Q: What does r2SCAN+rVV10 give for the reaction Hf(OiPr)4 → C12H27HfO4* + H* (by C-H scission; Hf(OiPr)4 = tetraisopropoxohafnium) at a full inhibitor layer of aniline (bound by aniline → C6H6N* + ½ H2; 1.9 per nm²) on Ru(0001) (clean surface) (1.57 nm² cell) (remark: not checked against measurements; an unconfirmed saddle)?
A: The apparent activation energy relative to the separated reactants is -1.15 eV, the ETS − EIS, with the adsorbed state as initial state (IS) is 0.96 eV and the inhibitor-induced shift in transition-state energy (inhibited minus uninhibited surface, each at its best site) is 1.65 eV.

Q: What does r2SCAN ΔSCF give for an O atom (neighbours Ga at 1.85 Å (which has 4 O), Ga at 1.97 Å (5 O), In at 2.10 Å (5 O)) in amorphous In-Ga-Zn oxide (In:Ga:Zn = 1:2:1) (defect-free, quenched sample 2) (remark: not checked against measurements; a learned potential made the glass)?
A: The O 1s chemical shift in binding energy, referenced to the average of all O sites in the defect-free film is 0.28 eV.

Q: What does HSE06-D3(BJ)//r2SCAN+rVV10 give for the etch step (*O)2(*S)SiF + HF(g) + H2O(g) → (*O)(*S)SiF2 + *OH + H2O(g) (HF breaking the Si-O back bond, with H2O as the proton's relay; S in place of one of the site's O neighbours) on α-cristobalite SiO2(101) with 4.9 Q3 silanols per nm² (1.63 nm² cell) (remark: not checked against measurements)?
A: The coadsorption energy of the two molecules before reaction (negative = bound) is -1.19 eV, the reaction energy ΔE = E(separated products) − E(separated reactants) is 0.18 eV, the reaction energy from the separated reactants to the separated products, at the best site found is -0.21 eV and the reaction energy with products still adsorbed, relative to the separated reactants is -0.19 eV.

Task: estimate the transition-state theory on optB88-vdW//r2SCAN+rVV10 (no better than guessing on published processes) result for the initial uptake of (cyclopentadienyl)tris(dimethylamido)hafnium after the inhibitor 3-hexyne (100 Pa; a layer with a one-molecule gap in each cell wherever it stays) on bare W(110) versus amorphous SiO2 with 4.1 OH per nm² (precursor at 10 Pa) (remark: r2SCAN+rVV10 missed its lab check on sticking probabilities; first steps on ideal surfaces, not a film's selectivity; one patch of a glass that a learned potential made; the slab has a lower form; this approach missed its lab check on selectivity; uptake on W(110) is rough).
Answer: decadic logarithm of the uptake rate ratio r(W(110))/r(SiO2) at 150 °C -10.3, decadic logarithm of the uptake rate ratio r(W(110))/r(SiO2) at 250 °C -10.5 and decadic logarithm of the uptake rate ratio r(W(110))/r(SiO2) at 350 °C -10.5

Q: What does r2SCAN on r2SCAN+rVV10 geometries give for the reaction Si-N + HF → Si-F + H-N of one molecule with one Si-N bond in Si2N2O (amorphous) (at one 1.75 Å bond picked as typical, with the attacked Si bonded to 1 O and 3 N, and the leaving N to 3 Si at angles of 87° and 134° to the bond) (remark: barely checked against measurements; a learned potential made the glass; other bonds change too; probably about 0.2 eV too low, to judge by coupled cluster on molecules; the highest of 3 saddles)?
A: The transition state energy ETS (referenced to the free gas and pristine glass) is 1.64 eV and the barrier to reaction from the molecule's energetically most favourable state beside the bond is 2.06 eV.

Task: estimate the RPA@PBEsol//r2SCAN+rVV10 result for the reaction HCl(g) → HCl(surface, split or whole) on HCl-adsorbed a-Al2O3 (9.9 HCl/nm², initially bare surface) (1.11 nm² cell) (remark: not checked against measurements; a rebuilt layer, which a real surface needn't reach; one patch of a glass that a learned potential made).
Answer: mean ΔE_rxn from zero up to this coverage -0.93 eV

Q: What does r2SCAN on r2SCAN+rVV10 geometries give for a free-standing (011) film of 8 cation layers cut from polar orthorhombic (Pca21) ZrO2 (polar axis c, with 3 × (O replaced by NH) on each face per 38 Å² cell) (remark: not checked against measurements; it may have no barrier to the lower form; sensitive to the arrangement of H; only metastable)?
A: The vacuum level (VL) offset of the +P face with respect to the −P face is -1.02 eV.

Task: estimate the HSE06+D3(BJ)//r2SCAN+rVV10 result for Mo_6 adsorbed on pristine β-Si3N4(0001) (unreacted with the surface) (remark: the same calculation in r2SCAN+rVV10 missed its lab check; an atom lies within the surface; the program warned about an electronic state; the surface is metastable, as it has a lower form; the flat form isn't level).
Answer: energy of the heaped or upright form less the flat-lying form 0.79 eV